{"compound": "BaCu3O4", "space_group": "Cmmm", "method": "r²SCAN", "density [g/cm³]": 5.45, "energy above competing phases [meV/atom]": 4, "cohesive energy [eV/atom]": 4.44}